Calculated properties

Sb3AsS6 (Pmc2_1, No. 26) by r2SCAN+rVV10 and r2SCAN -> centre of the most intense infrared absorption band 100 cm^-1, intensity of the strongest IR band 3057 km/mol, total infrared intensity 7768 km/mol, highest LO frequency of the IR-active modes 371 cm^-1
Ba2(O2)F6 (P-1) by r2SCAN and HSE06 -> centre of the most intense infrared absorption band 142 cm^-1, intensity of the strongest IR band 612 km/mol, total infrared intensity 2264 km/mol, highest LO frequency of the IR-active modes 358 cm^-1
BaBOF3 (P21/c) by DFT (r2SCAN) -> centre of the most intense infrared absorption band 1080 cm^-1, intensity of the strongest IR band 828 km/mol, total infrared intensity 2980 km/mol, highest LO frequency of the IR-active modes 1236 cm^-1
Bi2CoSnO6 (bismuth cobalt tin oxide) (P2_1/c, No. 14) by r2SCAN+U and PBEsol+U -> centre of the most intense infrared absorption band 362 cm^-1, intensity of the strongest IR band 1350 km/mol, total infrared intensity 9852 km/mol, highest LO frequency of the IR-active modes 592 cm^-1